rev-vdW-DF2 run on α-SnO (space group P4/nmm), sheet, 3 layers finished: ionization potential = 4.5 eV; vs lab value: SnO (P4/nmm): ionisation energy 4.65 eV (film, p-type, measured in air, photoelectron spectroscopy in air)
PBE+D3(BJ) run on Na2ClF (space group No. 123), (110) surface, 13.3 Å film finished: ionization potential = 6.7 eV